1. 2D heterostructure W0.25Mo0.75Te2/WSe2: r2SCAN+rVV10 with HSE06 band edges ΔE_c (W0.25Mo0.75Te2 relative to WSe2) -0.192 eV
2. 2D heterostructure SnS/In2Se3-tet: r2SCAN+rVV10 with HSE06 band edges ΔE_c (SnS relative to In2Se3-tet) 1.005 eV
3. 2D heterostructure GaS/ZrNBr: r2SCAN+rVV10 with HSE06 band edges ΔE_c (GaS relative to ZrNBr) 0.906 eV
4. 2D heterostructure phosphorene/MoSi2N4: r2SCAN+rVV10 with HSE06 band edges ΔE_c (phosphorene relative to MoSi2N4) -0.232 eV
5. 2D heterostructure Sb2Te3/InSe: r2SCAN+rVV10 with HSE06 band edges ΔE_c (Sb2Te3 relative to InSe) -0.462 eV
6. 2D heterostructure WSi2N4/SbI3: r2SCAN+rVV10 with HSE06 band edges ΔE_c (WSi2N4 relative to SbI3) 1.091 eV
7. 2D heterostructure WTeSe/WS2: r2SCAN+rVV10 with HSE06 band edges ΔE_c (WTeSe relative to WS2) -0.100 eV
8. 2D heterostructure PtSe2/InSe: r2SCAN+rVV10 with HSE06 band edges ΔE_c (PtSe2 relative to InSe) -0.042 eV